DFT results

crystal & space group & functional & electronic band gap at the r2SCAN+SOC level [eV] \\
\hline
Fr2AgGa3F12 & R-3m & r2SCAN + SOC & 3.12 \\
trigonal SrAgIrF$_6$ & No. 163 & r2SCAN + SOC & 2.00 \\
hexagonal Li$_{10}$N$_3$At & No. 187 & r2SCAN + SOC & 1.87 \\
TlCdGaF6 & Imma & r2SCAN + SOC & 4.73 \\